Simulation summary

Compound, Symmetry, System, Method, Remark, Result, lab value
Mo4GaSe8, F-43m, +0.5% biaxial strain in the (111) plane, PBEsol, doubtful: the gap is so narrow that the bands may be crossed or inverted, theoretical bandgap energy 0.1 eV, -
PbSiCl6, "C2, no. 5", +2.4% uniaxial strain along [100], PBE+D3(BJ), -, unit-cell parameter a 6.845 Å; b 11.81 Å; c-axis length 6.099 Å; ρ_calc 3.288 g/cm³; mean nearest-neighbor separation 2.313 Å; d_min(Cl–first shell) 2.214 Å, -
ordered LiTa0.5Nb0.5O3, "R3, no. 146", -1.5% biaxial strain in the (0001) plane, GLLB-SC, -, theoretical bandgap energy 6.7 eV, -
ordered GeS0.25Se0.75, "Pm, no. 6", +1% biaxial strain in the (001) plane, LDA, doubtful, conduction-band effective mass 0.25 m0, -
Zr3Ta3Mo2Si4, Amm2, +3.6% shear strain between [100] and [001], r²SCAN, -, electronic DOS in a window of about ±0.4 eV centered on the Fermi energy 0.603 states/eV per atom; energy relative to the unstrained structure 9.686 meV per atom; tangential stress 5.161 GPa, -
ordered CsPbCl1.5Br1.5, "Cm, no. 8", +1.6% biaxial strain in the (100) plane, LDA, -, hole effective mass (harmonic mean over directions) 0.244 m0; energy relative to the unstrained structure 1.580 meV per atom; average in-plane stress (tensile positive) 0.467 GPa, -
ordered Zr0.5Ti0.5O2, "I-4m2, no. 119", +2% biaxial strain in the (001) plane, PBEsol+D3(BJ)-ATM, -, lowest zone-center optical phonon frequency (negative if imaginary) -200.8 cm-1; average electronic part of the relative permittivity 5.622; isotropically averaged refractive index n(λ → ∞) 2.371; optical anisotropy Δn (n_e − n_o) -0.143, "Zr0.5Ti0.5O2 (Pbcn): refractive index = 2.2 (film, at 500 nm)"
AuHgPb8, "C222, no. 21", "+3% biaxial strain in the (010) plane, other dimensions held", MACE-MPA-0 (machine-learned potential), -, energy relative to the unstrained structure 9.280 meV per atom; average in-plane stress (tensile positive) 1.428 GPa, -